At the rev-vdW-DF2 level, the MnNi3(0001) surface (P63/mmc, #194) (slab thickness = 8.1 Å) shows a WF of 5.01 eV.
At the GGA-PBEsol level, the PdZn5(10-10) surface (P-62m, #189) (slab thickness = 8.2 Å) shows a WF of 3.96 eV.
According to MS-B86bl, the Y3AgZn2(101) surface (P4/mmm, #123) (slab thickness = 6.7 Å) has a WF of 3.22 eV.
At the r²SCAN level, a slab cut parallel to the (10-10) plane of Y2RhGa3 (≈14-Å-thick layer with the outermost Ga substituted by In, indices in the ordered crystal's lattice basis) shows a WF of 3.24 eV.